DFT results

Formula; System; Method; Remark; ε(+1/0) above the valence band of orthorhombic-phase Hf₀.₅Zr₀.₅O₂ [eV]; ε(0/-1) above the valence band of orthorhombic-phase Hf₀.₅Zr₀.₅O₂ [eV]
an O vacancy with added Cl near the interface of orthorhombic Hf0.5Zr0.5O2(100) on amorphous SiO2; 0.7 Å into the orthorhombic Hf0.5Zr0.5O2 from interface 1; TASK; "one site in one model; the same calculation in HSE06 missed its lab check"; 4.92; 4.99